First-principles data

We ran TM on Zr2SSe2Te (space group Cm) and found that its electronic density of states near the Fermi level (within about 0.2 eV) is 0.081 states/eV per atom.
When the (110) surface of Mg4Sc3Ag (space group P4/mmm) (9.8 Å film) is calculated with r2SCAN, the electronic density of states near the Fermi level (within about 0.2 eV) is 0.965 states/eV per atom.
When the (001) surface of PdSe2 (space group Pa-3) (6.2 Å film) is calculated with LDA (remark: doubtful), the electronic density of states near the Fermi level (within about 0.2 eV) is 0.325 states/eV per atom.
When the (10-10) facet of Ga3RhIr2Mg3 (space group P-62m, #189) (18.8 Å thick) is calculated with PBEsol, the electronic density of states near the Fermi level (within about 0.2 eV) is 0.396 states/eV per atom.
When Zn2IrSr (space group R-3m, #166) is calculated with PBEsol, the electronic density of states near the Fermi level (within about 0.2 eV) is 0.562 states/eV per atom, the average electron speed at the Fermi level is 4.330 10⁵ m/s, the isotropic shear modulus μ (Hill approximation) is 21.71 GPa, the Hill Young's modulus E_H is 59.25 GPa, the C11 is 165.7 GPa and the C12 is 88.73 GPa.
When the (11-20) facet of MoW3Ta3 (space group R3m, #160) (4.5 Å thick) is calculated with HSE06, the electronic density of states near the Fermi level (within about 0.2 eV) is 0.869 states/eV per atom.
We ran PBEsol on LaN2 (space group Fm-3m, #225) and found that its electronic density of states near the Fermi level (within about 0.2 eV) is 1.363 states/eV per atom and its average electron speed at the Fermi level is 3.063 10⁵ m/s.
We ran PBEsol on a (10-10)-cut slab of Pt2Fe (ca. 13 Å thick, outermost iron exchanged for manganese) and found that its electronic density of states near the Fermi level (within about 0.2 eV) is 0.827 states/eV per atom, its spin polarization P close to the Fermi level is -28.00 % and its largest local spin magnetic moment μ_spin is 3.906 μB.
When the (110) facet of Cu2PdPt (space group Fm-3m, #225) (6.3 Å thick) is calculated with MGGAC (remark: doubtful), the electronic density of states near the Fermi level (within about 0.2 eV) is 1.158 states/eV per atom.
When the (11-20) facet of AuBaO2 (space group P63/mmc, #194) (8.4 Å thick) is calculated with r²SCAN+D3(BJ) (remark: doubtful: a missing or small moment may come from starting with too little spin, or none), the electronic density of states near the Fermi level (within about 0.2 eV) is 1.629 states/eV per atom.
When the (100) facet of CuAgMg4 (space group I422, #97) (13.0 Å thick) is calculated with r2SCAN, the electronic density of states near the Fermi level (within about 0.2 eV) is 0.430 states/eV per atom.
We ran PBEsol on the (110) facet of Ni2PdPt2Fe5 (space group Pmmm, #47) (6.4 Å thick) and found that its electronic density of states near the Fermi level (within about 0.2 eV) is 0.830 states/eV per atom, its spin polarization P close to the Fermi level is -67.61 % and its largest local spin magnetic moment μ_spin is 3.070 μB.
We ran mTASK on the (010) facet of Al2Cu4Ni (space group Cm, #8) (8.9 Å thick) and found that its electronic density of states near the Fermi level (within about 0.2 eV) is 0.295 states/eV per atom.
When a (010) film of Al2BAs3 (about 11 Å thick (on the ordered crystal's own axes), with Sb for the outermost As) is calculated with mBEEF, the electronic density of states near the Fermi level (within about 0.2 eV) is 0.090 states/eV per atom.
When Fe4Co3PtNi2 (space group Amm2) is calculated with HISS, the electronic density of states near the Fermi level (within about 0.2 eV) is 0.270 states/eV per atom, the spin polarization P close to the Fermi level is -25.65 % and the largest local spin magnetic moment μ_spin is 3.388 μB.
We ran r2SCAN on the (001) facet of Au8PdMg2 (space group C2/m, #12) (18.6 Å thick) and found that its electronic density of states near the Fermi level (within about 0.2 eV) is 0.293 states/eV per atom.
When the (101) facet of CuPt3Co2 (space group P4/mmm, #123) (5.2 Å thick) is calculated with AM05, the electronic density of states near the Fermi level (within about 0.2 eV) is 1.163 states/eV per atom, the spin polarization P close to the Fermi level is -52.53 % and the largest local spin magnetic moment μ_spin is 2.018 μB.
When the (110) facet of YLa4Mg3 (space group P4/mmm, #123) (13.6 Å thick) is calculated with vdW-DF-cx, the electronic density of states near the Fermi level (within about 0.2 eV) is 1.306 states/eV per atom.
When the (100) facet of Al3Sc2Ge2 (space group C2/m, #12) (9.6 Å thick) is calculated with HSE06, the electronic density of states near the Fermi level (within about 0.2 eV) is 0.458 states/eV per atom.
We ran vdW-DF-cx on the (110) facet of Heusler AlPd2Sc (11.1 Å thick) and found that its electronic density of states near the Fermi level (within about 0.2 eV) is 0.597 states/eV per atom.
When the (100) facet of SnGaAg2Ba (space group P4/nmm, #129) (9.5 Å thick) is calculated with r2SCAN, the electronic density of states near the Fermi level (within about 0.2 eV) is 0.492 states/eV per atom.
When the (001) surface of Hf2Zr2C3 (space group P-1) (11.2 Å film) is calculated with MS-B86bl, the electronic density of states near the Fermi level (within about 0.2 eV) is 0.625 states/eV per atom.
When the (10-10) facet of AlPdLu (space group P-62m, #189) (6.2 Å thick) is calculated with HSE06 (remark: doubtful), the electronic density of states near the Fermi level (within about 0.2 eV) is 0.726 states/eV per atom.
When CrV (space group Imma, #74) is calculated with vdW-DF-cx, the electronic density of states near the Fermi level (within about 0.2 eV) is 0.783 states/eV per atom and the average electron speed at the Fermi level is 4.162 10⁵ m/s.
We ran r2SCAN on the (100) surface of LaTiAlGe2 (space group I-4m2) (8.1 Å film) and found that its electronic density of states near the Fermi level (within about 0.2 eV) is 0.731 states/eV per atom.
We ran LDA on Ti3Zr3SiAs2 (space group P-62m, #189) and found that its electronic density of states near the Fermi level (within about 0.2 eV) is 0.432 states/eV per atom.
When rock-salt GaTe (space group Fm-3m, #225) is calculated with PBEsol, the electronic density of states near the Fermi level (within about 0.2 eV) is 0.397 states/eV per atom and the average electron speed at the Fermi level is 11.52 10⁵ m/s.
When the (110) surface of V2MoAu (space group P4/mmm) (8.8 Å film) is calculated with r²SCAN+D3(BJ)+SOC, the electronic density of states near the Fermi level (within about 0.2 eV) is 1.046 states/eV per atom.
When Mo4W2Ta2Ti (space group C2/m, #12) is calculated with r2SCAN, the electronic density of states near the Fermi level (within about 0.2 eV) is 0.541 states/eV per atom.
When the (010) facet of Sb4Se3Te3 (space group Immm, #71) (6.0 Å thick) is calculated with HSE06 (remark: doubtful), the electronic density of states near the Fermi level (within about 0.2 eV) is 0.591 states/eV per atom.
When the (010) facet of Ga4Ca (space group C2/m, #12) (6.1 Å thick) is calculated with r²SCAN+SOC, the electronic density of states near the Fermi level (within about 0.2 eV) is 0.273 states/eV per atom.
We ran HISS on a free-standing 2D crystal of MoTaSe4 (space group Pmma, #51) (1 layer thick) and found that its electronic density of states near the Fermi level (within about 0.2 eV) is 0.351 states/eV per atom.